Computed values

* amorphous Ga-Zn-O with Ga:Zn = 1:5, Zn atom (bonded to 4 O at 1.91 to 2.03 Å), defect-free, quenched sample 7: r²SCAN (remark: such values missed their lab check; a learned potential made the glass) QCC C_Q for Zn-67 -17.7 MHz, quadrupolar asymmetry parameter η<sub>Q</sub> 0.65
* amorphous In-Zn-O with In:Zn = 1:2, Zn atom (bonded to 4 O at 1.93 to 1.99 Å), defect-free, quenched sample 6: r²SCAN (remark: such values missed their lab check; a learned potential made the glass) QCC C_Q for Zn-67 16.5 MHz, quadrupolar asymmetry parameter η<sub>Q</sub> 0.47
* amorphous In-Zn-O with In:Zn = 1:1, Zn atom (bonded to 4 O at 1.92 to 2.11 Å), defect-free, quenched sample 7: HSE06 on r²SCAN geometries (remark: such values missed their lab check; a learned potential made the glass) QCC C_Q for Zn-67 25.2 MHz
* amorphous multicomponent oxide with In, Ga and Zn cations in a mole ratio of 3:2:1, Zn atom (bonded to 5 O; 3.45 Å from the defect) at interstitial H (charge -1; as H on metal; nearest metals Ga at 1.7 Å, Ga at 1.9 Å, Ga at 2.8 Å, Ga at 2.9 Å and In at 3.3 Å): HSE06 on r²SCAN geometries (remark: such values missed their lab check; a learned potential made the glass; usually not the lowest form at this charge; the sign means little, as η is near 1) QCC C_Q for Zn-67 -11.7 MHz
* amorphous In-Ga-Zn oxide (In:Ga:Zn = 1:3:6), Zn atom (bonded to 5 O; 3.90 Å from the defect) at an O vacancy (charge 0; the missing O was bonded to 2 Ga and 1 Zn; nearest metals Ga at 1.0 Å, Ga at 2.0 Å, Zn at 2.4 Å, Zn at 3.1 Å and Zn at 3.6 Å): HSE06 on r²SCAN geometries (remark: such values missed their lab check; a learned potential made the glass) QCC C_Q for Zn-67 9.7 MHz
* amorphous Ga-Zn oxide (Ga:Zn = 1:2), Zn atom (bonded to 4 O; 3.49 Å from the defect) at an O vacancy holding one H (charge +1; as H on metal; the missing O was bonded to 1 Ga and 2 Zn; nearest metals Ga at 1.7 Å, Zn at 2.0 Å, Zn at 2.1 Å, Ga at 3.0 Å and Zn at 3.4 Å): LAK on r²SCAN geometries (remark: such values missed their lab check; a learned potential made the glass) QCC C_Q for Zn-67 23.0 MHz
* amorphous In-Ga-Zn oxide (In:Ga:Zn = 2:3:1), Zn atom (bonded to 5 O and 1 H; to 5 O without the defect; 1.96 Å from the defect) at interstitial H (charge -1; as H on metal; nearest metals Zn at 1.7 Å, Zn at 2.0 Å, In at 2.4 Å, In at 2.8 Å and Ga at 3.6 Å): LAK on r²SCAN geometries (remark: such values missed their lab check; a learned potential made the glass; usually not the lowest form at this charge; includes a lasting rearrangement of the glass) QCC C_Q for Zn-67 18.2 MHz
* amorphous In-Zn-O with In:Zn = 1:5, Zn atom (bonded to 4 O; 3.69 Å from the defect) at an O vacancy holding one H (charge +1; as H on metal; the missing O was bonded to 1 In and 3 Zn; nearest metals Zn at 2.0 Å, Zn at 2.2 Å, In at 2.6 Å, Zn at 2.7 Å and Zn at 3.2 Å): HSE06 on r²SCAN geometries (remark: such values missed their lab check; a learned potential made the glass) QCC C_Q for Zn-67 19.8 MHz
* amorphous multicomponent oxide with In, Ga and Zn cations in a mole ratio of 1:1:2, Zn atom (bonded to 5 O; to 4 O without the defect; 2.23 Å from the defect) at interstitial H (charge -1; as a hydroxyl; nearest metals Zn at 2.2 Å, In at 2.4 Å, Zn at 2.4 Å, Zn at 2.7 Å and Zn at 3.0 Å): r²SCAN (remark: such values missed their lab check; a learned potential made the glass; it may ionize in a larger cell; metals trap two of the electrons, and in HSE06 such forms are almost never as stable as charge +1) QCC C_Q for Zn-67 -6.2 MHz, quadrupolar asymmetry parameter η<sub>Q</sub> 0.60
* amorphous multicomponent oxide with In, Ga and Zn cations in a mole ratio of 5:1:6, Zn atom (bonded to 4 O; 3.34 Å from the defect) at interstitial H (charge -1; as H on metal; nearest metals Zn at 1.7 Å, In at 1.9 Å, Zn at 2.2 Å, Zn at 3.3 Å and In at 3.5 Å): LAK on r²SCAN geometries (remark: such values missed their lab check; a learned potential made the glass; usually not the lowest form at this charge) QCC C_Q for Zn-67 26.7 MHz
* amorphous Ga-Zn-O with Ga:Zn = 1:1, Zn atom (bonded to 4 O; 3.48 Å from the defect) at an O vacancy with one H 2.8 Å away (charge -1; as H on metal; the missing O was bonded to 2 Ga and 1 Zn; the metals nearest to the vacant site are Ga at 1.5 Å, Zn at 1.9 Å, Ga at 2.1 Å, Zn at 3.3 Å and Ga at 3.4 Å): HSE06 on r²SCAN geometries (remark: such values missed their lab check; a learned potential made the glass; metals trap two of the electrons) QCC C_Q for Zn-67 24.9 MHz
* amorphous In-Zn-O with In:Zn = 1:3, Zn atom (bonded to 3 O and 1 H; to 4 O without the defect; 1.68 Å from the defect) at an O vacancy holding one H (charge -1; as H on metal; the missing O was bonded to 1 In and 3 Zn; nearest metals In at 1.7 Å, Zn at 1.9 Å, Zn at 2.0 Å, Zn at 2.2 Å and Zn at 3.1 Å): HSE06 on r²SCAN geometries (remark: such values missed their lab check; a learned potential made the glass; it may ionize in a larger cell; metals trap two of the electrons, and in HSE06 such forms are almost never as stable as charge +1) QCC C_Q for Zn-67 -19.5 MHz